C24H32Lu2O22 in P-1 / r2SCAN+rVV10 / electron density of states mass 10 m_e / effective density of conduction states at 300 K 8.4e+20 per cm³ / distance to the next conduction band 0.00 eV / hole mass 8.0 m_e / hole density of states mass 7.1 m_e / effective density of valence states at 300 K 4.7e+20 per cm³
LuSrLiS3 in C2/m / r2SCAN / electron density of states mass 0.46 m_e / effective density of conduction states at 300 K 7.7e+18 per cm³ / distance to the next conduction band 0.92 eV / hole mass 1.1 m_e / hole density of states mass 1.8 m_e / effective density of valence states at 300 K 6.3e+19 per cm³
monoclinic SnLi2O3 / r2SCAN / electron density of states mass 0.45 m_e / effective density of conduction states at 300 K 7.7e+18 per cm³ / distance to the next conduction band 0.95 eV / hole mass 3.0 m_e / hole density of states mass 12 m_e / effective density of valence states at 300 K 1.1e+21 per cm³
UO6Se in P21/c / r2SCAN / electron density of states mass 23 m_e / effective density of conduction states at 300 K 2.9e+21 per cm³ / distance to the next conduction band 0.00 eV / hole mass 6.7 m_e / hole density of states mass 8.6 m_e / effective density of valence states at 300 K 6.3e+20 per cm³
doubly ordered perovskite WNiHoNaO6 / r2SCAN+U / electron density of states mass 12 m_e / effective density of conduction states at 300 K 9.9e+20 per cm³ / distance to the next conduction band of its spin 0.00 eV / hole mass 5.7 m_e / hole density of states mass 5.9 m_e / effective density of valence states at 300 K 3.6e+20 per cm³
ScGaB2O6 in R-3 / r2SCAN / electron density of states mass 7.4 m_e / effective density of conduction states at 300 K 5e+20 per cm³ / distance to the next conduction band 0.03 eV / hole mass 2.4 m_e / hole density of states mass 7.0 m_e / effective density of valence states at 300 K 4.6e+20 per cm³
SrSiTeO6 in P312 / r2SCAN / electron density of states mass 0.58 m_e / effective density of conduction states at 300 K 1.1e+19 per cm³ / distance to the next conduction band 3.44 eV / hole mass 8.1 m_e / hole density of states mass 20 m_e / effective density of valence states at 300 K 2.2e+21 per cm³
TcCs2Cl4F2 in C2/m / r2SCAN+rVV10 / electron density of states mass 19 m_e / effective density of conduction states at 300 K 2.1e+21 per cm³ / distance to the next conduction band of its spin 0.46 eV / hole mass 9.6 m_e / hole density of states mass 11 m_e / effective density of valence states at 300 K 9.7e+20 per cm³
C24H26Cl2CoN4O16 in P-1 / r2SCAN+rVV10 / electron density of states mass 4.1 m_e / effective density of conduction states at 300 K 2.1e+20 per cm³ / distance to the next conduction band of its spin 0.30 eV / distance to the conduction bottom of the other spin 0.26 eV / hole mass 5.1 m_e / hole density of states mass 5.3 m_e
BaBON in P21/c / r2SCAN / electron density of states mass 0.87 m_e / effective density of conduction states at 300 K 2e+19 per cm³ / distance to the next conduction band 0.08 eV / hole mass 3.1 m_e / hole density of states mass 3.6 m_e / effective density of valence states at 300 K 1.7e+20 per cm³
pseudobrookite TiSc2O5 / r2SCAN / electron density of states mass 8.9 m_e / effective density of conduction states at 300 K 6.6e+20 per cm³ / distance to the next conduction band 0.00 eV / hole mass 1.6 m_e / hole density of states mass 2.7 m_e / effective density of valence states at 300 K 1.1e+20 per cm³
triclinic MoO3·H2O / r2SCAN+rVV10 / electron density of states mass 9.5 m_e / effective density of conduction states at 300 K 7.4e+20 per cm³ / distance to the next conduction band 0.01 eV / hole mass 4.2 m_e / hole density of states mass 6.5 m_e / effective density of valence states at 300 K 4.2e+20 per cm³
C18H12N2O2 in P-1 / r2SCAN+rVV10 / electron density of states mass 5.9 m_e / effective density of conduction states at 300 K 3.6e+20 per cm³ / distance to the next conduction band 1.30 eV / hole mass 3.5 m_e / hole density of states mass 3.5 m_e / effective density of valence states at 300 K 1.6e+20 per cm³
IrSc2O6 in P42/mnm / r2SCAN / electron density of states mass 2.1 m_e / effective density of conduction states at 300 K 7.9e+19 per cm³ / distance to the next conduction band of its spin 0.05 eV / hole mass 1.5 m_e / hole density of states mass 1.6 m_e / effective density of valence states at 300 K 5e+19 per cm³
LiKSe in P4/nmm / r2SCAN / electron density of states mass 0.30 m_e / effective density of conduction states at 300 K 4.2e+18 per cm³ / distance to the next conduction band 1.02 eV / hole mass 1.4 m_e / hole density of states mass 4.4 m_e / effective density of valence states at 300 K 2.3e+20 per cm³
NaBaCeCl6 in P-31c / r2SCAN+U / electron density of states mass 30 m_e / effective density of conduction states at 300 K 4.1e+21 per cm³ / distance to the next conduction band of its spin 0.00 eV / distance to the conduction bottom of the other spin 0.85 eV / hole density of states mass 26 m_e / effective density of valence states at 300 K 3.3e+21 per cm³
C8H8N4O2S in Cc / r2SCAN+rVV10 / electron density of states mass 9.0 m_e / effective density of conduction states at 300 K 6.8e+20 per cm³ / distance to the next conduction band 0.00 eV / hole mass 2.6 m_e / hole density of states mass 9.1 m_e / effective density of valence states at 300 K 6.9e+20 per cm³
NaZn2AlSe4 in I-42m / r2SCAN+rVV10 / electron density of states mass 0.18 m_e / effective density of conduction states at 300 K 1.9e+18 per cm³ / distance to the next conduction band 1.14 eV / hole mass 0.96 m_e / hole density of states mass 1.1 m_e / effective density of valence states at 300 K 2.9e+19 per cm³
CuPbF6 in P-1 / r2SCAN / electron density of states mass 1.7 m_e / effective density of conduction states at 300 K 5.3e+19 per cm³ / distance to the next conduction band of its spin 1.75 eV / distance to the conduction bottom of the other spin 0.18 eV / hole mass 5.2 m_e / hole density of states mass 4.2 m_e
CsOH·2H2O in Pca21 / r2SCAN / electron density of states mass 0.44 m_e / effective density of conduction states at 300 K 7.4e+18 per cm³ / distance to the next conduction band 0.85 eV / hole mass 41 m_e / hole density of states mass 22 m_e / effective density of valence states at 300 K 2.6e+21 per cm³
ScPbRbCl6 in P-31c / r2SCAN+rVV10 / electron density of states mass 35 m_e / effective density of conduction states at 300 K 5.3e+21 per cm³ / distance to the next conduction band 0.00 eV / hole mass 14 m_e / hole density of states mass 20 m_e / effective density of valence states at 300 K 2.3e+21 per cm³
GdNaF4 in I41/amd / r2SCAN / electron density of states mass 36 m_e / effective density of conduction states at 300 K 5.4e+21 per cm³ / distance to the next conduction band of its spin 0.00 eV / distance to the conduction bottom of the other spin 1.17 eV / hole mass 3.9 m_e / hole density of states mass 2.2 m_e
C14H15NO2 in P-1 / r2SCAN+rVV10 / electron density of states mass 3.2 m_e / effective density of conduction states at 300 K 1.4e+20 per cm³ / distance to the next conduction band 0.17 eV / hole mass 9.4 m_e / hole density of states mass 8.5 m_e / effective density of valence states at 300 K 6.2e+20 per cm³
PtRb2I4 in I4/mmm / r2SCAN+rVV10 / electron density of states mass 2.0 m_e / effective density of conduction states at 300 K 7e+19 per cm³ / distance to the next conduction band 3.16 eV / hole mass 2.6 m_e / hole density of states mass 4.4 m_e / effective density of valence states at 300 K 2.3e+20 per cm³
Sn2Si2O7 in P-1 / r2SCAN / electron density of states mass 3.7 m_e / effective density of conduction states at 300 K 1.8e+20 per cm³ / distance to the next conduction band 0.04 eV / hole mass 9.6 m_e / hole density of states mass 9.7 m_e / effective density of valence states at 300 K 7.6e+20 per cm³
C22H27CoO6Ti in P1 / r2SCAN+rVV10 / electron density of states mass 15 m_e / effective density of conduction states at 300 K 1.4e+21 per cm³ / distance to the next conduction band 0.66 eV / hole density of states mass 27 m_e / effective density of valence states at 300 K 3.5e+21 per cm³ / distance to the next valence band 0.02 eV
Ca2RbCsP2 in P4mm / r2SCAN+rVV10 / electron density of states mass 0.34 m_e / effective density of conduction states at 300 K 5e+18 per cm³ / distance to the next conduction band 0.02 eV / hole mass 1.1 m_e / hole density of states mass 1.3 m_e / effective density of valence states at 300 K 3.9e+19 per cm³
InTl2NaBr6 in R-3 / r2SCAN+rVV10 / electron density of states mass 0.93 m_e / effective density of conduction states at 300 K 2.2e+19 per cm³ / distance to the next conduction band 2.54 eV / hole mass 2.7 m_e / hole density of states mass 6.9 m_e / effective density of valence states at 300 K 4.6e+20 per cm³
Re6TlSe8Cl3 in P-1 / r2SCAN / electron density of states mass 7.6 m_e / effective density of conduction states at 300 K 5.3e+20 per cm³ / distance to the next conduction band 0.06 eV / hole mass 3.2 m_e / hole density of states mass 5.9 m_e / effective density of valence states at 300 K 3.6e+20 per cm³
N2H8InF5 in C2/c / r2SCAN+rVV10 / electron density of states mass 0.59 m_e / effective density of conduction states at 300 K 1.1e+19 per cm³ / distance to the next conduction band 2.25 eV / hole mass 6.3 m_e / hole density of states mass 5.2 m_e / effective density of valence states at 300 K 2.9e+20 per cm³
CuFeCs2H6 in P-3m1 / r2SCAN / electron density of states mass 4.5 m_e / effective density of conduction states at 300 K 2.4e+20 per cm³ / distance to the next conduction band of its spin 0.48 eV / hole mass 7.1 m_e / hole density of states mass 14 m_e / effective density of valence states at 300 K 1.3e+21 per cm³
olivine Fe2GeS4 / r2SCAN / electron density of states mass 1.6 m_e / effective density of conduction states at 300 K 5.2e+19 per cm³ / distance to the next conduction band of its spin 0.39 eV / hole mass 6.8 m_e / hole density of states mass 8.5 m_e / effective density of valence states at 300 K 6.2e+20 per cm³